Computed values

Task: estimate the LAK + defect scattering theory result for Si vacancy in NiSi2 [Fm-3m] (remark: not checked against measurements; the real crystal may never be dilute in its defects).
Answer: residual resistivity increase per at.% of defects, dilute limit 15.6 μΩ cm per at.%

Task: estimate the r2SCAN + defect scattering theory result for a chlorine interstitial (Clᵢ) in W₅Si₃ [I4/mcm] (remark: not checked against measurements; a host atom left its site as it relaxed; spin-orbit coupling would change it).
Answer: Δρ_0,avg/c in the dilute limit 71.5 μΩ cm per at.%, dρ_0,a/dc (c → 0) 61.7 μΩ cm per at.% and Δρ_0,c per at.% in the dilute limit 91.1 μΩ cm per at.%